Computed values

monoclinic AlAu (#11), $\mathrm{Al_{i}}$, cell with β = 92° / RPBE + transition-state theory with r²SCAN vibrations (remark: the same calculation in r2SCAN missed its lab check on diffusion in compounds; the barrier is too low for transition-state theory; a lower path may exist) / log₁₀ of the defect's own diffusivity parallel to b (cm²/s, not multiplied by defect concentration) at 300 °C -4.2
Ni adatom on Ni-terminated δ-Ni2Si(100), ideal cut, lowest-energy termination / r²SCAN + transition-state theory with r²SCAN vibrations (remark: this method missed its lab check on pure metals' adatoms; a lower path may exist) / log10 of the defect diffusion coefficient in cm²/s at 300 °C perpendicular to [010] -14.0 / log10 of the surface diffusion coefficient for mass transport times layer thickness, δD_s in cm³/s, at 100 °C across [010] for the stoichiometric crystal -33.9 / log10 of the surface diffusion coefficient for mass transport times layer thickness, δD_s in cm³/s, at 300 °C across [010] for the stoichiometric crystal -25.2 / log10 of the surface diffusion coefficient for mass transport times layer thickness, δD_s in cm³/s, at 400 °C across [010] for the stoichiometric crystal -22.9
Al surface vacancy on Al/Zr-terminated L1_2-Al$_3$Zr(111), ideal cut / PBEsol + transition-state theory with r²SCAN vibrations (remark: the same calculation in r2SCAN missed its lab check on pure metals' adatoms) / log10 of the defect diffusivity in cm²/s at 300 °C -11.7 / log10 surface mass diffusivity δD [cm³/s], stoichiometric crystal, 100 °C -48.5 / log10 surface mass diffusivity δD [cm³/s], stoichiometric crystal, 300 °C -34.8 / log10 surface mass diffusivity δD [cm³/s], stoichiometric crystal, 400 °C -31.0
orthorhombic hafnium monosilicide (#62), $\mathrm{Si_{i}}$ / r²SCAN + transition-state theory with r²SCAN vibrations (remark: this method missed its lab check on diffusion in compounds) / log₁₀ of the defect's own diffusivity parallel to b (cm²/s, not multiplied by defect concentration) at 300 °C -16.3
Ru2Al3 (I4/mmm), Al on Ru's site paired with one Ru vacancy / RPBE + transition-state theory with r²SCAN vibrations (remark: the same calculation in r2SCAN missed its lab check on diffusion in compounds; uses lower magnetic states in which it wasn't relaxed) / log10 of the basal-plane defect diffusion coefficient in cm²/s at 300 °C -23.1
Sc adatom on a CrB-type ScSi(001) surface terminated by both Sc and Si atoms, ideal cut / r²SCAN + transition-state theory with r²SCAN vibrations (remark: this method missed its lab check on pure metals' adatoms; may include the magnetism of the slab's underside; uses lower magnetic states in which it wasn't relaxed) / log10 of the defect diffusion coefficient in cm²/s at 300 °C perpendicular to [100] -16.0 / log10 of the surface diffusion coefficient for mass transport times layer thickness, δD_s in cm³/s, at 100 °C across [100] for the stoichiometric crystal -52.5 / log10 of the surface diffusion coefficient for mass transport times layer thickness, δD_s in cm³/s, at 300 °C across [100] for the stoichiometric crystal -37.3 / log10 of the surface diffusion coefficient for mass transport times layer thickness, δD_s in cm³/s, at 400 °C across [100] for the stoichiometric crystal -33.1
trigonal Al$_3$Pd$_2$ (#164), Al_Pd-V_Pd pair / PBEsol + transition-state theory with r²SCAN vibrations (remark: the same calculation in r2SCAN missed its lab check on diffusion in compounds; a lower path may exist) / log10 of the basal-plane defect diffusion coefficient in cm²/s at 300 °C -18.2
orthorhombic Rh$_2$Si (#62), Si_Rh-V_Rh pair / RPBE + transition-state theory with r²SCAN vibrations (remark: the same calculation in r2SCAN missed its lab check on diffusion in compounds) / log10(D$_{defect}$,c / cm² s⁻¹) at 300 °C -10.8
the Sc adatom on Al/Sc-terminated C15 Al2Sc(110), ideal cut, lowest-energy termination / PBEsol + transition-state theory with r²SCAN vibrations (remark: the same calculation in r2SCAN missed its lab check on pure metals' adatoms; its lowest form is Sc on Al's site plus Al adatom; a lower path may exist; no saddle was resolved above the path's highest minimum; the saddle point is unconfirmed; uses lower magnetic states in which it wasn't relaxed; this ideal face wouldn't be stable in equilibrium) / log10 of the defect diffusion coefficient in cm²/s at 300 °C perpendicular to [$\bar{1}$10] -19.4 / log10 of the surface diffusion coefficient for mass transport times layer thickness, δD_s in cm³/s, at 100 °C across [$\bar{1}$10] for the stoichiometric crystal -45.8 / log10 of the surface diffusion coefficient for mass transport times layer thickness, δD_s in cm³/s, at 300 °C across [$\bar{1}$10] for the stoichiometric crystal -32.7 / log10 of the surface diffusion coefficient for mass transport times layer thickness, δD_s in cm³/s, at 400 °C across [$\bar{1}$10] for the stoichiometric crystal -29.1
Si adatom on the Si-terminated (10$\bar{1}$0) surface of C40 TaSi$_2$, top atoms shifted to the lowest form found in the cut's own cell / PBEsol + transition-state theory with r²SCAN vibrations (remark: the same calculation in r2SCAN missed its lab check on pure metals' adatoms; its lowest form is Si vacancy plus 2 × Si adatom; a lower path may exist; this form of the face wouldn't be stable in equilibrium) / log10 of the single-defect diffusivity in the [010] direction in cm² s⁻¹ at 300 °C -11.6
hexagonal Al$_3$Zr$_4$ (#191), $\mathrm{Va_{Zr}}$ / r²SCAN + transition-state theory with r²SCAN vibrations (remark: this method missed its lab check on diffusion in compounds; uses lower magnetic states in which it wasn't relaxed) / log10(D$_{defect}$,c / cm² s⁻¹) at 300 °C -5.5
Si adatom on the Si-terminated (110) surface of B20 RhSi, ideal cut, lowest-energy termination / PBEsol + transition-state theory with r²SCAN vibrations (remark: the same calculation in r2SCAN missed its lab check on pure metals' adatoms) / log10 of the single-defect diffusivity in the [001] direction in cm² s⁻¹ at 300 °C -7.5 / log10 of the mass-transfer surface diffusivity δ$_s$·D$_s$ in cm^3/s along [001] at 100 °C, stoichiometric composition -28.9 / log10 of the mass-transfer surface diffusivity δ$_s$·D$_s$ in cm^3/s along [001] at 300 °C, stoichiometric composition -21.9 / log10 of the mass-transfer surface diffusivity δ$_s$·D$_s$ in cm^3/s along [001] at 400 °C, stoichiometric composition -20.0
single Si vacancy at the mixed Ru/Si-terminated RuSi(110) surface (CsCl type), ideal cut / RPBE + transition-state theory with r²SCAN vibrations (remark: the same calculation in r2SCAN missed its lab check on pure metals' adatoms) / log10 of the single-defect diffusivity in the [001] direction in cm² s⁻¹ at 300 °C -8.6 / log10 of the mass-transfer surface diffusivity δ$_s$·D$_s$ in cm^3/s along [001] at 100 °C, stoichiometric composition -48.3 / log10 of the mass-transfer surface diffusivity δ$_s$·D$_s$ in cm^3/s along [001] at 300 °C, stoichiometric composition -34.9 / log10 of the mass-transfer surface diffusivity δ$_s$·D$_s$ in cm^3/s along [001] at 400 °C, stoichiometric composition -31.2
Al surface vacancy on Al/Lu-terminated L1_2-Al$_3$Lu(111), ideal cut / RPBE + transition-state theory with r²SCAN vibrations (remark: the same calculation in r2SCAN missed its lab check on pure metals' adatoms; this ideal face wouldn't be stable in equilibrium) / log10 of the defect diffusivity in cm²/s at 300 °C -10.2 / log10 surface mass diffusivity δD [cm³/s], stoichiometric crystal, 100 °C -32.2 / log10 surface mass diffusivity δD [cm³/s], stoichiometric crystal, 300 °C -24.0 / log10 surface mass diffusivity δD [cm³/s], stoichiometric crystal, 400 °C -21.7
Cu_ad on the Al-terminated (110) surface of CuAl (C2/m), ideal cut, lowest-energy termination, cell with β = 125° / RPBE + transition-state theory with r²SCAN vibrations (remark: the same calculation in r2SCAN missed its lab check on pure metals' adatoms; its lowest form is Cu on Al's site plus Al adatom; this ideal face wouldn't be stable in equilibrium) / log10 of the single-defect diffusivity in the [1$\bar{1}$0] direction in cm² s⁻¹ at 300 °C -6.7 / log10 of the mass-transfer surface diffusivity δ$_s$·D$_s$ in cm^3/s along [1$\bar{1}$0] at 100 °C, stoichiometric composition -20.7 / log10 of the mass-transfer surface diffusivity δ$_s$·D$_s$ in cm^3/s along [1$\bar{1}$0] at 300 °C, stoichiometric composition -16.8 / log10 of the mass-transfer surface diffusivity δ$_s$·D$_s$ in cm^3/s along [1$\bar{1}$0] at 400 °C, stoichiometric composition -15.7
cubic nickel disilicide (#225), V_Ni–V_Si complex / r²SCAN + transition-state theory with r²SCAN vibrations (remark: this method missed its lab check on diffusion in compounds; an unusually large prefactor, for which the harmonic approximation is untested) / log10 of the defect diffusion coefficient in cm²/s at 300 °C -15.2
orthorhombic AlHf (#63), V_Hf–V_Al complex / RPBE + transition-state theory with r²SCAN vibrations (remark: the same calculation in r2SCAN missed its lab check on diffusion in compounds; a lower path may exist) / log10(D$_{defect}$,c / cm² s⁻¹) at 300 °C -8.5
Si adatom on Si-terminated fluorite CoSi2(311), ideal cut, lowest-energy termination / PBEsol + transition-state theory with r²SCAN vibrations (remark: the same calculation in r2SCAN missed its lab check on pure metals' adatoms; the vibrations may not be converged with the k-points; this ideal face wouldn't be stable in equilibrium) / log10 of the single-defect diffusivity in the [0$\bar{1}$1] direction in cm² s⁻¹ at 300 °C -8.2
single Ca adatom on the Ca-terminated (311) surface of C15-Al$_2$Ca, ideal cut, lowest-energy termination / r²SCAN + transition-state theory with r²SCAN vibrations (remark: this method missed its lab check on pure metals' adatoms; uses lower magnetic states in which it wasn't relaxed; this ideal face wouldn't be stable in equilibrium) / log10 of the single-defect diffusivity in the [0$\bar{1}$1] direction in cm² s⁻¹ at 300 °C -9.5 / log10 of the mass-transfer surface diffusivity δ$_s$·D$_s$ in cm^3/s along [0$\bar{1}$1] at 100 °C, stoichiometric composition -25.7 / log10 of the mass-transfer surface diffusivity δ$_s$·D$_s$ in cm^3/s along [0$\bar{1}$1] at 300 °C, stoichiometric composition -19.7 / log10 of the mass-transfer surface diffusivity δ$_s$·D$_s$ in cm^3/s along [0$\bar{1}$1] at 400 °C, stoichiometric composition -18.1
Zr vacancy on Si-terminated C49 ZrSi2(021), ideal cut / PBEsol + transition-state theory with r²SCAN vibrations (remark: the same calculation in r2SCAN missed its lab check on pure metals' adatoms; its lowest form is Si vacancy plus Si on Zr's site; a lower path may exist; a lower form of the defect may exist; another, rearranged cut of this plane is lower; this ideal face wouldn't be stable in equilibrium; an unusually large prefactor, for which the harmonic approximation is untested) / log10 of the defect diffusion coefficient in cm²/s at 300 °C perpendicular to [100] -36.0 / log10 of the surface diffusion coefficient for mass transport times layer thickness, δD_s in cm³/s, at 100 °C across [100] for the stoichiometric crystal -79.1 / log10 of the surface diffusion coefficient for mass transport times layer thickness, δD_s in cm³/s, at 300 °C across [100] for the stoichiometric crystal -54.3 / log10 of the surface diffusion coefficient for mass transport times layer thickness, δD_s in cm³/s, at 400 °C across [100] for the stoichiometric crystal -47.4
surface V_Pd on Pd$_2$Si(11$\bar{2}$1) (Fe$_2$P prototype, Pd/Si termination), top atoms shifted to the lowest form found in the cut's own cell / r²SCAN + transition-state theory with r²SCAN vibrations (remark: this method missed its lab check on pure metals' adatoms; the vibrations may not be converged with the k-points; the crystal distorts easily, so it may depend on the cell; may be far off, as the crystal is nearly unstable; the path runs obliquely to this direction) / log10 of the defect diffusion coefficient in cm²/s at 300 °C perpendicular to [11$\bar{2}$] -11.4 / log10 of the surface diffusion coefficient for mass transport times layer thickness, δD_s in cm³/s, at 100 °C across [11$\bar{2}$] for the stoichiometric crystal -32.5 / log10 of the surface diffusion coefficient for mass transport times layer thickness, δD_s in cm³/s, at 300 °C across [11$\bar{2}$] for the stoichiometric crystal -24.7 / log10 of the surface diffusion coefficient for mass transport times layer thickness, δD_s in cm³/s, at 400 °C across [11$\bar{2}$] for the stoichiometric crystal -22.5
orthorhombic zirconium monosilicide (#63), Zr_Si-V_Si pair / r²SCAN + transition-state theory with r²SCAN vibrations (remark: this method missed its lab check on diffusion in compounds) / log10(D$_{defect}$,c / cm² s⁻¹) at 300 °C -23.8
hexagonal IrAl$_3$ (#194), $\mathrm{Al_{i}}$ / RPBE + transition-state theory with r²SCAN vibrations (remark: the same calculation in r2SCAN missed its lab check on diffusion in compounds; may depend on the cell's size; may not be converged with the cell's size; the crystal distorts easily, so it may depend on the cell; an unusually large prefactor, for which the harmonic approximation is untested) / log10(D$_{defect}$,c / cm² s⁻¹) at 300 °C -13.0
LuSi (Cmcm), Lu vacancy / RPBE + transition-state theory with r²SCAN vibrations (remark: the same calculation in r2SCAN missed its lab check on diffusion in compounds) / log10(D$_{defect}$,c / cm² s⁻¹) at 300 °C -20.1
orthorhombic yttrium monosilicide (#63), $\mathrm{Si_{i}}$ / PBEsol + transition-state theory with r²SCAN vibrations (remark: the same calculation in r2SCAN missed its lab check on diffusion in compounds; a lower path may exist) / log₁₀ of the defect's own diffusivity parallel to b (cm²/s, not multiplied by defect concentration) at 300 °C -12.7
lutetium vacancy on the lutetium-terminated (100) face of C15-type Al$_2$Lu, ideal cut, lowest-energy termination / RPBE + transition-state theory with r²SCAN vibrations (remark: the same calculation in r2SCAN missed its lab check on pure metals' adatoms; a lower path may exist; this ideal face wouldn't be stable in equilibrium) / log₁₀ D for surface migration of the defect along the slower of two orthogonal directions at 300 °C (D in cm²/s) -23.0
cubic ruthenium monoaluminide (#221), $\mathrm{Al_{i}}$ / RPBE + transition-state theory with r²SCAN vibrations (remark: the same calculation in r2SCAN missed its lab check on diffusion in compounds; its lowest form is Al on Ru's site plus Ru interstitial; a lower path may exist; uses lower magnetic states in which it wasn't relaxed) / log10 of the defect diffusion coefficient in cm²/s at 300 °C -5.4
the Al vacancy on Al-terminated θ-CuAl2(211), ideal cut, lowest-energy termination / PBEsol + transition-state theory with r²SCAN vibrations (remark: the same calculation in r2SCAN missed its lab check on pure metals' adatoms; this ideal face wouldn't be stable in equilibrium) / log10 of the single-defect diffusivity in the [$\bar{1}$11] direction in cm² s⁻¹ at 300 °C -5.6 / log10 of the mass-transfer surface diffusivity δ$_s$·D$_s$ in cm^3/s along [$\bar{1}$11] at 100 °C, stoichiometric composition -21.5 / log10 of the mass-transfer surface diffusivity δ$_s$·D$_s$ in cm^3/s along [$\bar{1}$11] at 300 °C, stoichiometric composition -17.3 / log10 of the mass-transfer surface diffusivity δ$_s$·D$_s$ in cm^3/s along [$\bar{1}$11] at 400 °C, stoichiometric composition -16.1
orthorhombic Ru$_2$Si (#62), Si_Ru-V_Ru pair / RPBE + transition-state theory with r²SCAN vibrations (remark: the same calculation in r2SCAN missed its lab check on diffusion in compounds; a lower path may exist) / log10 of the defect diffusion coefficient along the a axis in cm²/s at 300 °C -14.5
ZrAl (Cmcm), interstitial Al / r²SCAN + transition-state theory with r²SCAN vibrations (remark: this method missed its lab check on diffusion in compounds) / log10 of the defect diffusion coefficient along the a axis in cm²/s at 300 °C -6.3
orthorhombic nickel monosilicide (#62), $\mathrm{Si_{i}}$ / r²SCAN + transition-state theory with r²SCAN vibrations (remark: this method missed its lab check on diffusion in compounds; its lowest form is Si on Ni's site plus Ni interstitial) / log10 of the defect diffusion coefficient along the a axis in cm²/s at 300 °C -15.9
the Ta vacancy on Si/Ta-terminated CuAl2-type Ta2Si(110), ideal cut, lowest-energy termination / RPBE + transition-state theory with r²SCAN vibrations (remark: the same calculation in r2SCAN missed its lab check on pure metals' adatoms; this ideal face wouldn't be stable in equilibrium) / log10 of the single-defect diffusivity in the [001] direction in cm² s⁻¹ at 300 °C -27.2